Crystal	Method	Remark	Result
cubic Mg2Ge(111)/cubic ZnSe(110) heterojunction	r2SCAN+rVV10 with HSE06 band edges	-	valence band step from ZnSe to Mg2Ge 1.21 eV; conduction band step from ZnSe to Mg2Ge -0.707 eV
orthorhombic Ag2O3(010)/rhombohedral Ga2O3(01-12) heterojunction	r2SCAN+rVV10 with HSE06 band edges	-	valence band step from Ga2O3 to Ag2O3 0.850 eV; conduction band step from Ga2O3 to Ag2O3 -2.08 eV
α-Li3N(10-10)/rhombohedral KPrO2(0001) heterojunction, lattice match 2	r2SCAN+rVV10 with HSE06 band edges	4f levels left out	valence band step from KPrO2 to Li3N 0.156 eV; conduction band step from KPrO2 to Li3N -2.86 eV
Fm-3m Na2S(111) on P63/mmc GaS(0001)	r2SCAN+rVV10 with HSE06 band edges	-	valence band step from GaS to Na2S 0.909 eV; conduction band step from GaS to Na2S 2.22 eV
TiO2(110) [P4_2/mnm]/hexagonal InGaO3(0001) heterojunction	r2SCAN+rVV10 with HSE06 band edges	-	valence band step from InGaO3 to TiO2 0.603 eV; conduction band step from InGaO3 to TiO2 0.681 eV
M'-GdTaO4(11-1)/hexagonal ZnS(10-10) heterojunction	r2SCAN+rVV10 with HSE06 band edges	4f levels left out	valence band step from ZnS to GdTaO4 -2.02 eV; conduction band step from ZnS to GdTaO4 0.139 eV
cubic SrTiO3(100)/monoclinic ZnAs2(100) heterojunction	r2SCAN+rVV10 with HSE06 band edges	-	valence band step from ZnAs2 to SrTiO3 -2.98 eV; conduction band step from ZnAs2 to SrTiO3 -0.520 eV
hexagonal CdS(10-10)/monoclinic Te2O5(10-1) heterojunction, lattice match 2	r2SCAN+rVV10 with HSE06 band edges	-	valence band step from Te2O5 to CdS 1.55 eV; conduction band step from Te2O5 to CdS 0.408 eV
trigonal SiO2(10-10)/monoclinic ScAl3N4(010) [wurtzite (11-20)] heterojunction	r2SCAN+rVV10 with HSE06 band edges	-	valence band step from ScAl3N4 to SiO2 -2.77 eV; conduction band step from ScAl3N4 to SiO2 0.0573 eV
rock-salt KF(100)/pyrochlore La2Zr2O7(110) heterojunction	r2SCAN+rVV10 with HSE06 band edges	-	valence band step from La2Zr2O7 to KF -2.15 eV; conduction band step from La2Zr2O7 to KF 0.698 eV
Fm-3m NaF(100) on Fm-3m KBr(100), fit 2	r2SCAN+rVV10 with HSE06 band edges	-	valence band step from KBr to NaF -2.41 eV; conduction band step from KBr to NaF 0.908 eV
P41212 SiO2(001) on Pnma SrGd2O4(001), fit 2	r2SCAN+rVV10 with HSE06 band edges	4f levels left out	valence band step from SrGd2O4 to SiO2 -2.01 eV; conduction band step from SrGd2O4 to SiO2 0.457 eV
Fd-3m La2Hf2O7(110) on Pnma MoO3(100)	r2SCAN+rVV10 with HSE06 band edges	-	valence band step from MoO3 to La2Hf2O7 1.90 eV; conduction band step from MoO3 to La2Hf2O7 4.60 eV
P42/mnm MgF2(100) on P63/mmc WS2(0001), fit 2	r2SCAN+rVV10 with HSE06 band edges	-	valence band step from WS2 to MgF2 -5.69 eV; conduction band step from WS2 to MgF2 2.43 eV
perovskite LaLuO3(100)/cubic ZnSe(110) heterojunction	r2SCAN+rVV10 with HSE06 band edges	-	valence band step from ZnSe to LaLuO3 -1.57 eV; conduction band step from ZnSe to LaLuO3 2.65 eV
F-43m ZnSe(110) on Pmc21 ScAlN2(010) [wurtzite (10-10)], fit 2	r2SCAN+rVV10 with HSE06 band edges	-	valence band step from ScAlN2 to ZnSe 0.245 eV; conduction band step from ScAlN2 to ZnSe -1.62 eV